First-principles data

W3In in Fm-3m | DFT (LDA) (remark: doubtful: it includes the strain energy of another functional's geometry) | ΔH_mix from the Im-3m end members W and In: 550.9 meV/atom
WIn in Pm-3m | DFT (LDA) (remark: doubtful: it includes the strain energy of another functional's geometry) | ΔH_mix from the Im-3m end members W and In: 859.4 meV/atom